Calculated properties

| compound | space group | system | method | remark | result |
|---|---|---|---|---|---|
| bare W(110) surface | - | ordered monolayer of the phosphonic acid C10H6F17O3P (R-PO(OH)2 → RPO3* + H2, R = 1H,1H,2H,2H-perfluorodecyl), grafting density 3.54 molecules/nm², 1 per simulation cell | r²SCAN+rVV10 on rev-vdW-DF2 geometries | this kind of calculation missed its lab check; such changes were mostly too negative | work function change upon coating 0.21 eV |
| non-crystalline SiO2 with free OH at an areal density of 1.4 nm⁻² | - | etch step (*O)2SiF2 + HF(g) → (*O)SiF3 + *OH (HF breaking the Si-O back bond; once the site has reacted with 1 HF), Si site, starting coordination 2 F (1.58, 1.58 Å) + 2 O (1.59, 1.60 Å), rupture of the 1.60 Å bond, lateral cell area 1.45 nm² | HSE06-D3(BJ)//r²SCAN+rVV10 with a CCSD(T) cluster correction | r2SCAN+rVV10 missed its lab check on barriers; one patch of a glass that a learned potential made; one site of one small amorphous model; the surface is metastable, as it has a lower form | activation energy from the adsorbed state 1.13 eV; TS energy relative to isolated reactants 0.71 eV; reverse activation energy 1.05 eV |
| the reaction CH2NH* → CHNH* + H* on Si-terminated HfSi(210) (axes b < c < a) | - | - | RPBE//rev-vdW-DF2 | - | energy barrier for the surface reaction from the adsorbed initial state 0.81 eV; transition-state energy referenced to the vapour-phase reactant -0.23 eV |
| 4H-silicon carbide | - | Ti_Si–V_C center, hexagonal C site plus cubic (k) Si site, M(q = +1) = 1 μ_B, M(q = 0) = 0 μ_B | r²SCAN + one-dimensional multiphonon theory with HSE06 coupling | the spin is unsure; a lower electronic state was found; from an extrapolated curve; other routes probably dominate; such values missed their lab check badly, and real capture can be far faster | direct NMP electron capture cross section, 300 K, charge state +1 1.1e-19 cm² |
| ZnS (zinc sulfide) | F-43m, #216 | 1/2[1-10](111) slip, shuffle plane, 3% compression along the slip-plane normal, work done against that constant stress included | PBEsol on r²SCAN geometries | not checked against measurements | γus (normal relaxation only) 933 mJ/m² |
| Ge-Si cleavage by aqueous HO2⁻ (O-O bond preserved) in a GeH2(SiH3)-SiH3 cluster representing SiGe | - | 1 M etchant, +3 explicit H2O, direct reaction, no adduct formed | LC-ωPBE-D3(BJ)/SMD//B3LYP-D4 | this method missed its lab check; rough, as its top isn't a saddle; ωB97M-V's barriers for Ge and SiGe are far above those from measured etch rates | Gibbs free energy barrier at 25 °C (largest rise from the reactants or any preceding minimum) 135.6 kJ mol⁻¹; log10(k_Eyring/s⁻¹) per bond at 25 °C with 1 mol/L etchant -11.0 |
| the transition state of the gas-phase reaction HfCp2Cl2 + B(OH)(OSiH3)2 → Hf(OB(OSiH3)2)CpCl2 + CpH | - | singlet path; second reactant: a molecular model of boron's hydroxyl; surface modeled: silica | ωB97X-D3(BJ) | - | magnitude of the imaginary wavenumber 1225 cm^-1; total Hirshfeld charge of the reactant 1 fragment 0.11 e |
| ZnO(s) | P63mc | etch reaction ZnO(s) + 2 HCl(g) + CO(g) → ZnCl2(CO)(g) + H2O(g) | ωB97M-V//r²SCAN+rVV10 | only r2SCAN+rVV10 has a lab check's verdict | overall reaction energy per atom removed -0.12 eV |
| (10-10) face of β-Si3N4, initially adsorbate-free, following HCl uptake of 6.8 molecules/nm² | - | removal of one surface atom as SiCl4(g), surface unit cell of 1.32 nm² | HSE06//r²SCAN+rVV10 | not checked against measurements; a rebuilt layer, which a real surface needn't reach; an upper bound | removal energy at the easiest site found, with any ligands taken from the surface 2.31 eV |
| amorphous-phase InGaZnO4 | - | Ga atom (bonded to 4 O; 3.37 Å from the defect) at an O vacancy holding one H (charge +1; as H on metal; the missing O was bonded to 1 In, 2 Ga and 1 Zn; nearest metals Zn at 2.0 Å, Ga at 2.2 Å, In at 2.3 Å, Zn at 3.3 Å and Ga at 3.4 Å) | LAK on r²SCAN geometries | such values missed their lab check; a learned potential made the glass; includes a lasting rearrangement of the glass | gallium-71 quadrupolar coupling C_Q 21.9 MHz |
| amorphous In-Ga-Zn-O (In:Ga:Zn = 1:4:1) | - | In atom (neighbours O at 2.07, 2.11, 2.16, 2.25 and 2.37 Å; nearest metal Zn at 3.15 Å; 6.42 Å from the defect) at an O vacancy holding one H (charge 0; as H on metal; the missing O was bonded to 3 Ga; nearest metals Ga at 1.8 Å, Ga at 2.0 Å, Ga at 2.3 Å, In at 2.9 Å and Zn at 3.1 Å) | HSE06 on r²SCAN geometries | not checked against measurements; a learned potential made the glass; the structure isn't a minimum in HSE06; this method's Ga and In couplings were 30 to 70% too small in two measured radicals; the isotropic part lacks core polarization; this form is never the stable one in HSE06 | ¹¹⁵In isotropic hyperfine coupling constant 42.4 MHz; ¹¹⁵In hyperfine interaction along the principal axis of weakest coupling 41.0 MHz; principal ¹¹⁵In hyperfine coupling constant of intermediate magnitude 41.0 MHz; largest-magnitude principal value of the ¹¹⁵In hyperfine tensor 45.1 MHz |
| Fe adatom on free-standing monolayer 2H-WSe2 | - | - | dielectric-dependent range-separated hybrid r²SCAN | a charge is only barely stable; such values missed their lab check | trap level Et − Ev (0/-) 2.55 eV; trap depth Ec − Et (0/-) 0.02 eV; (0/-1) charge transition level relative to the vacuum level -3.21 eV |
| polar orthorhombic (Pca21) HfO2 | - | clamped to the polar phase's (101) plane at 0% biaxial strain, in its own lowest orientation | DFT (PBEsol) | not checked against measurements | film energy relative to the polar orthorhombic phase (Pca2_1) film 0.0 meV per formula unit |
| NH2 adlayer on the Pt(111) surface | - | 1.29 nm² surface supercell | rev-vdW-DF2 | - | E_form per adsorbate (mean, 0.8 nm⁻², reference states NH3(g), H2(g)) -0.17 eV; E_form per adsorbate (mean, 3.1 nm⁻², reference states NH3(g), H2(g)) -0.06 eV; E_form per adsorbate (mean, 4.7 nm⁻², reference states NH3(g), H2(g)) 0.05 eV; E_form per adsorbate (mean, 6.2 nm⁻², reference states NH3(g), H2(g)) 0.14 eV; E_form per adsorbate (mean, 9.3 nm⁻², reference states NH3(g), H2(g)) 0.25 eV; E_form per adsorbate (mean, 10.9 nm⁻², reference states NH3(g), H2(g)) 0.31 eV |
| intermediate in the aqueous cleavage of the Si-N bond of Si(OSiH3)2(OH)-NHSiH3 (a cluster model of silicon oxynitride) by acid hydrolysis with H3O⁺ | - | 3 further explicit waters, etchant at 1 mol/L, associative path; at this point: adduct | B3LYP-D4/C-PCM | - | r(Si–N_leaving) 1.954 angstrom |
| gaseous MnCpF⁺ | - | quintet, cation of: (cyclopentadienyl)fluoromanganese | ωB97X-D3(BJ) | - | length of the shortest bond between central Mn and ligand C 2.209 angstrom; largest Mn–C separation between centre and ligand 2.311 angstrom; Mn-F internuclear distance 1.750 angstrom; Cp(centroid)–Mn–F 147 degrees |